Calculated properties

* Al4AgNi2Ru (No. 123): SevenNet-0 (machine-learned potential) bulk modulus 156 GPa
* LaFBr2 (No. 194), +0.75% [11-20] uniaxial strain: PBEsol+D3(BJ) (remark: doubtful: it relaxed to a cell whose proportions differ from the given one's by over 8%) lowest optical phonon at the zone centre (negative if imaginary) 28.03 cm⁻¹
* AuMoV2 (No. 123): PBEsol resistivity times mean free path, ρλ (mean over directions) 7.802 10⁻¹⁶ Ω m², resistivity times mean free path, ρλ (in the basal plane) 7.922 10⁻¹⁶ Ω m², Poisson's ratio (Hill average) 0.350, longitudinal speed of sound in a polycrystal 5.242 km/s, transverse speed of sound in a polycrystal 2.520 km/s, elastic Debye temperature 345.6 K
* NbTa3Pt4 (No. 139): PBEsol lowest optical phonon at the zone centre (negative if imaginary) 76.39 cm⁻¹
* InNbO4 (C2/m): DD-RSH-CAM calculated smallest direct gap 6.820 eV
* IrCuPt4 (I422): r2SCAN density 18.81 g/cm³, mean distance to the nearest neighbour 2.563 Å, lattice constant a 6.116 Å, lattice constant c 4.889 Å, mean distance from the Pt site to its 15 nearest neighbours 2.967 Å
* Au2Zr3Hf (No. 99): PBEsol resistivity times mean free path, ρλ (in the basal plane) 19.73 10⁻¹⁶ Ω m², resistivity times mean free path, ρλ (along c) 19.75 10⁻¹⁶ Ω m², Poisson's ratio (Hill average) 0.335, longitudinal speed of sound in a polycrystal 4.191 km/s, transverse speed of sound in a polycrystal 2.090 km/s, elastic Debye temperature 255.7 K
* KCsTeBr4I2 (No. 119): LAK formation energy -1.24 eV per atom
* GaNb2Ta (No. 123): LDA density of states within about 0.2 eV of the Fermi level 0.557 states/eV per atom, mean Fermi velocity 3.612 10⁵ m/s
* Cd2SrC3N6 (No. 12): r2SCAN density 4.153 g/cm³, mean distance to the nearest neighbour 1.537 Å, lattice constant a 6.365 Å, lattice constant b 11.02 Å, lattice constant c 5.385 Å, β of the conventional cell 113.7 °
* A15 triniobium germanide: LDA density of states within about 0.2 eV of the Fermi level 1.372 states/eV per atom
* In3CdBa (No. 119), +1% [100] uniaxial strain: PBEsol (remark: without LO-TO splitting) highest zone-center phonon frequency 161 cm⁻¹
* Si6CSn3Ge2 (No. 5): N12 density of states within about 0.4 eV of the Fermi level 0.086 states/eV per atom
* GaAlBaPo4 (No. 23): PET-MAD-S 1.6 (machine-learned potential) shear modulus (Hill average) 13.36 GPa, Young's modulus (Hill average) 33.40 GPa, highest zone-centre vibration of the computed cell 301.5 cm⁻¹, energy of mixing from BaAl2Po4 and BaGa2Po4 in the I422 structure 1.537 meV/atom, Poisson's ratio (Hill average) 0.250, longitudinal speed of sound in a polycrystal 2.463 km/s
* Li3La2Ca (No. 123): HSE06 density of states within about 0.2 eV of the Fermi level 0.963 states/eV per atom
* Zn4HgSeTe4 (No. 160): PBEsol elastic constant C44 18.98 GPa, Poisson's ratio (Hill average) 0.314, longitudinal speed of sound in a polycrystal 3.534 km/s, transverse speed of sound in a polycrystal 1.841 km/s, elastic Debye temperature 202.0 K